DFT results

NbWMoC3 [P-6m2], P-6m2 order with 0% unlike pairs
functional: r2SCAN
density of states within about 0.4 eV of the Fermi level: 0.357 states/eV per atom

NiAs-type manganese antimonide [P63/mmc], spin polarisation off
functional: RPBE
density of states within about 0.4 eV of the Fermi level: 1.164 states/eV per atom
energy relative to the ferromagnetic start: 543.8 meV per Mn atom

intermetallic W3Mo3Co7 [R3m]
functional: LDA
density of states within about 0.4 eV of the Fermi level: 1.122 states/eV per atom
spin polarisation near the Fermi level: -4.38 %
largest spin moment on one atom: 0.864 μB

Zr4Co7Ge6 (zirconium cobalt germanide) [Im-3m]
functional: PBEsol
density of states within about 0.4 eV of the Fermi level: 0.496 states/eV per atom

TiMoN2 (titanium molybdenum nitride) [P-6], [1-100] axis strained uniaxially by -1%
functional: rev-vdW-DF2
density of states within about 0.4 eV of the Fermi level: 0.182 states/eV per atom

Cr2MnSb3 (chromium manganese antimonide) [P-3m1], biaxially strained by -1% in the (0001) plane
functional: r2SCAN
density of states within about 0.4 eV of the Fermi level: 0.434 states/eV per atom
spin polarisation near the Fermi level: 23.88 %
largest spin moment on one atom: 3.451 μB

intermetallic TiTaNbAl9 [Fmm2]
functional: PBE
density of states within about 0.4 eV of the Fermi level: 0.275 states/eV per atom

intermetallic PdAu4Cu3Sn4 [C2/m], +1.6% axial strain along [010] at fixed cross-section
functional: PBE
density of states within about 0.4 eV of the Fermi level: 0.357 states/eV per atom
energy relative to the unstrained cell: 2.216 meV/atom
uniaxial stress, positive in tension: 2.400 GPa